Simulation summary

## near-interface Ga dangling bond backed by three N, SiO2 on the polar faces of GaN, 0.7 Å into the GaN from interface 1, the Ga face, (0001), of GaN against SiO2, total charge 0, reaction: Ga• + HCl → Ga-Cl + H
r²SCAN results
remark: one path at one site in one model; the released atom ends up bonded, not free; an end point may not be fully relaxed; the path dips below its start; not checked against measurements
energy of reaction (final minus initial state): 0.51 eV

## atomic O adsorbed on Rh(211) precovered with 7.9 O per nm², 1.78 nm² cell
optB88-vdW//rev-vdW-DF2 results
remark: the same calculation in rev-vdW-DF2 missed its lab check on clean surfaces; the layer rearranges into a higher form than its reference, and a lower one may exist
formation energy relative to H2O(g) and H2(g): 0.87 eV

## 3C-silicon carbide [F-43m], zinc on the silicon site, N↑ − N↓ equivalent to 2 μB at q = 0 and 1 μB at q = -1
r²SCAN results
remark: such values missed their lab check
ħω_eff, charge state q = 0, along the 0/-1 configuration coordinate: 38 meV
E_rel (q = -1, from the q = 0 geometry): 0.23 eV
Huang–Rhys factor in charge state -1, starting from the geometry of charge state 0: 4.2
ħω_eff, charge state q = -1, along the 0/-1 configuration coordinate: 42 meV

## amorphous-phase La2Hf2O7, reaction La-O + HF → La-F + H-O of one molecule with one La-O bond, average of 3 typical bonds
r2SCAN+rVV10 results
remark: this method missed its lab check on reaction energies; a learned potential made the glass; the search is unsure in glasses with a metal; at some sites the attacked bond doesn't fully break
energy of the product minus that of the free molecule plus the empty glass: -0.88 eV

## gaseous Rh(C2H4)2(PH2)
ωB97X-D3(BJ) results
dipole moment μ: 2.02 D

## H diffusion along the Σ3 (111)[1-10] symmetric tilt grain boundary in fcc Ir
r²SCAN results
remark: this method missed its lab check
relative energy of substitutional H, referenced to the most stable H state there: 0.45 eV
energy difference between interstitial H and the most stable state of H there: 0.00 eV

## amorphous indium gallium zinc oxide with an atomic ratio of In:Ga:Zn = 2:1:1, Ga atom (bonded to 4 O at 1.87 to 1.90 Å), quenched sample no. 8, free of defects
r2SCAN with semicore states results
remark: such values missed their lab check; a learned potential made the glass
quadrupole interaction constant C_Q of the ⁷¹Ga nucleus: -14.1 MHz

## wurtzite zinc(II) oxide [P63mc], silver–lithium defect pair (Ag_{Zn}–Li_{Zn}), most favourable atomic arrangement for each defect charge
r²SCAN results
remark: not checked against measurements
transition level ε(0/−1) measured from the VBM: 0.19 eV
dε(0/-1)/dP, referenced to the VBM: -7 meV/GPa
pressure dependence of the (0/-1) level depth below EC, d(EC − ET)/dP: 17 meV/GPa

## the reaction MoOI3* → MoI3* + O* on Mo/Si-terminated tetragonal MoSi2(110)
optB88-vdW//rev-vdW-DF2 results
remark: the same calculation in rev-vdW-DF2 missed its lab check; the barrier may be far too high, as the top wasn't joined to the reactant; no saddle, as the path falls straight to the products
Ea along the proposed path (from the adsorbed reactant): 0.78 eV

## antiparallel bilayer of boron phosphide midway between Ab Ba and Ab Cb stacking, stacking sequence read from the bottom up, capital letters denote anions
r2SCAN+rVV10 results
remark: not checked against measurements
energy relative to Ab Ba stacking: -16.19 meV per unit cell
distance from the top atomic plane of the lower layer to the bottom atomic plane of the upper layer: 3.877 angstrom

## substrate-free film of 6 cation layers cut parallel to (001) from crystalline TiO2 of the α-PbO2 structure type (Pbcn), Miller indices referred to a 4.5 × 5.5 × 4.9 Å cell, 2×1 surface cell, 2 HF adsorbed per 50 Å² cell on each surface
one-shot HSE06 on r2SCAN+rVV10 orbitals and geometries results
remark: not checked against measurements; sensitive to the arrangement of H; one-shot gaps come out too wide in this compound; the k-mesh can miss a band edge
average bulk-based EA of the two surfaces: 4.09 eV

## cubic yttria [Ia-3], oxygen–oxygen defect pair (O_{i}–O_{i}), charge -2, C1 symmetry, local vibrational mode: the 2nd highest of 4
r²SCAN results
remark: may lie within the host's longitudinal optical band
normalised kinetic energy distribution (KED) weight in the mode for a neighbouring O atom 2.59 Å away from the defect's O: 0.30
kinetic energy distribution (KED) fraction of the mode for the defect O nearest Y: 0.23
normalised kinetic energy distribution (KED) weight in the mode for a neighbouring O atom 2.64 Å away from the defect's O: 0.09
normalised kinetic energy distribution (KED) weight in the mode for a neighbouring O atom 2.63 Å away from the defect's O: 0.09
normalised kinetic energy distribution (KED) weight in the mode for a neighbouring O atom 2.69 Å away from the defect's O: 0.05
tilt of the mode eigenvector away from a ⟨110⟩ direction at the defect O closest to Y: 7 degrees

## near-interface Se vacancy with one extra N atom in the a-Al2O3/1L WSe2 stack, located in the single layer of WSe2, 1.6 Å off interface #1
r2SCAN+rVV10 results
remark: one site in one model; includes a wider rearrangement of the stack; not checked against measurements
binding energy of N relative to a free N atom (positive if bound), charge state 0 before and after binding: 6.63 eV
binding energy of N relative to a free N atom (positive if bound), charge state -1 before and after binding: 7.40 eV
binding energy relative to a free N atom, positive if bound, Fermi level at the valence-band top of 1L WSe2: 6.63 eV
N binding energy vs. the free atom, positive when bound, EF at the 1L-WSe2 mid-gap: 7.04 eV
binding energy relative to a free N atom, positive if bound, Fermi level at the conduction-band bottom of 1L WSe2: 7.40 eV

## amorphous indium zinc oxide (1:3 In:Zn) with one O replaced by Cl, O site with Zn–O = 2.02 Å and In–O = 2.11, 2.11, 2.45 Å before defect formation
HISS results
remark: a learned potential made the glass; not checked against measurements; one site in one model
Fermi level, counted upwards from the conduction band minimum, at which the ion takes two electrons and parts into a neutral O vacancy and a distant ion (charge +1): 0.47 eV

## diamond cubic Si [Fd-3m], S on Si's site next to interstitial Ni, charge +1, spin 1/2, about C1 symmetry
DD-PBE0 on HSE06 geometries results
total net spin on nickel atoms: 0.19 electrons
total net spin on sulfur atoms: 0.06 electrons
total net spin on silicon atoms: 0.74 electrons

## zinc-blende ZnS [F-43m], Ag on Zn's site next to Na on Zn's site, in its lowest form at each charge
HSE results
remark: not checked against measurements
relaxation volume in charge state -1 with the Fermi level at the valence band maximum: 18.6 Å3
relaxation volume at charge -1, Fermi level at the bottom of the conduction band: 8.5 Å3
minimum dE_f/dε over defect orientations for biaxial tensile strain in the (001) plane, q = -1, EF at the VBM: -87 meV/%
upper bound over defect orientations of the formation energy change per unit tensile biaxial strain in the (001) plane, charge -1, Fermi level at VBM: -41 meV/%
lowest slope of formation energy vs. tensile strain among defect orientations, uniaxial stress along [110], charge -1, Fermi level at the valence band maximum: -52 meV/%
maximum strain derivative of the defect formation energy over orientations, uniaxial tension along [110], charge state -1, Fermi level at the VBM: 4 meV/%

## the aqueous conversion of [MoO(C2H6O7P2)(OH)(H2O)2] (distorted octahedral, doublet, ligand bound by 2 phosphoryl O, protonated at alcohol O and phosphoryl O ×2) to [MoO(C2H6O7P2)(OH)(H2O)] (trigonal bipyramidal, doublet, ligand bound by 2 phosphoryl O, protonated at alcohol O and phosphoryl O ×2), balanced by liquid water; ligand, in any protonation state: 1-hydroxyethane-1,1-diphosphonate
LC-ωPBE-D3(BJ)/SMD//B3LYP-D4 with no outer waters results
remark: not checked against measurements
ΔG⦵ at 25 °C: -18.1 kJ/mol

## Ir_i in amorphous Zn2SiO4, for q = 0, averaged over cells with only the lowest-energy site of each counted
PBEsol on r2SCAN geometries results
remark: not checked against measurements; a learned potential made the glass; charge or spin leaves the guest in some cells; this method may prefer other sites
heat of solution relative to bulk Ir: 3.16 eV
dissolution energy with respect to a free Ir atom: -5.22 eV

## amorphous In-Ga oxide (In:Ga = 2:1), Ga atom (with a share of the trapped electrons; neighbours O at 1.88, 1.94 and 1.95 Å; nearest metal In at 2.73 Å; 1.62 Å from the defect) at an O vacancy holding one H (charge -1; as H on metal; the missing O was bonded to 2 In and 1 Ga; nearest metals Ga at 1.6 Å, In at 1.9 Å, In at 2.4 Å, In at 3.1 Å and Ga at 3.1 Å)
r²SCAN results
remark: a learned potential made the glass; metals trap two of the electrons, and in HSE06 such forms are almost never as stable as charge +1
Δns in the atomic sphere relative to the same atom without the defect: 0.13

## hexagonal lanthana [P-3m1], carbon on the oxygen site, total spin moment of 0 μB in the +4 charge state and 1 μB in the +3 charge state, with a metastable structure in the +4 charge state
HSE results
remark: one charge is never the lowest (negative U); the host also self-traps holes; such values missed their lab check
0 K emission peak width (FWHM) for capture of a VBM hole by the +3 charge state: 0.50 eV

## H_i near the o-HfO2(100)/a-SiO2 interface, depth 4.0 Å in o-HfO2 (from interface 2), 1 O neighbours at q = +1, 3 Hf neighbours at q = -1
HSE results
remark: one site in one model; shallow levels aren't counted
preferred charge state with EF at the top of the valence band of orthorhombic HfO2: 1 e
equilibrium defect charge state for EF at the orthorhombic HfO2 CBM: -1 e

## hafnium monocarbide [Fm-3m], germanium on the carbon site
PBEsol on r2SCAN geometries results
remark: not checked against measurements
heat of solution of germanium (references: bulk Ge, diamond-phase carbon): 3.19 eV

## SiO2 on the polar faces of Al0.25Ga0.75N, Ga atom (bonded to 3 N at 1.93 to 2.00 Å and 1 O at 2.10 Å; 0.0 Å from the defect's centre; 0.7 Å into the Al0.25Ga0.75N from the interface at the metal face (0001) of Al0.25Ga0.75N) at a Ga dangling bond (backed by three N) (charge +1; 0.7 Å into the Al0.25Ga0.75N from the interface at the metal face (0001) of Al0.25Ga0.75N) in a stack
r2SCAN ΔSCF on HSE06 geometries results
remark: atoms' shifts narrowly missed their lab check; one small model of the interface
Ga 2p binding energy shift with respect to the same atom without the defect: 1.51 eV

## intermediate in the aqueous oxidation of the Si-H bond of Si(OSiH3)2(SiH3)-H (a cluster model of silicon's native oxide) by H2O2 with F⁻, 3 further explicit waters, etchant at 1 mol/L, its parts already together, multistep oxidation; at this point: adduct
B3LYP-D4/C-PCM results
internuclear distance of the scissile Si–H bond to the leaving group: 1.484 angstrom